First-principles data

compound & case & theory & mixing enthalpy ΔH$_{mix}$ with respect to Pt$_{2}$SSe$_{3}$ and Sn$_{2}$SSe$_{3}$ in the same 2D structure [meV per atom] \\
\hline
SnPt3S2Se6 & sheet & LDA & -19.2 \\